Calculated properties

With r2SCAN meta-GGA, we obtain for PdTa4S8 (P63/mmc) a magnetic moment of 0.1 μB/atom.
With r2SCAN meta-GGA, we obtain for Hf2Ta2AlC3 (P63/mmc) a magnetic moment of 0.0 μB/atom.
With r2SCAN+rVV10, we obtain for Cd3Se2S (Cc) a magnetic moment of 0.0 μB/atom.
Calculations on Li2ScMg15Ge9 (F222) with r2SCAN meta-GGA yield a magnetic moment of 0.0 μB/atom.